Simulation summary

DFT-PBE predicts that Dy3Ni4P4 (space group Pmmm, #47) has a lattice constant a of 3.839 Å, a lattice constant b of 3.860 Å and a lattice constant c of 11.52 Å. DFT-PBE predicts that InGa6AlN8 (space group P-42m, #111) has a lattice constant a of 4.595 Å, a lattice constant c of 9.172 Å, a density of 5.764 g/cm³ and a mean distance to the nearest neighbour of 1.964 Å. DFT-PBE gives Fe2SSe (space group P2_1/m, #11) a lattice constant a of 6.043 Å, a lattice constant b of 3.290 Å, a lattice constant c of 6.570 Å, a density of 6.019 g/cm³, a mean distance to the nearest neighbour of 2.328 Å and a β of the conventional cell of 109.8 °. DFT-PBE predicts that cubic copper chromite has a lattice constant a of 8.371 Å, a density of 5.243 g/cm³ and a mean distance to the nearest neighbour of 1.988 Å. Experimentally, it has a = 8.35 Å (spinel). Experimentally, CuCr2O4 (tetragonal, I41/amd) has a density of 5.4 g/cm³ (298 K).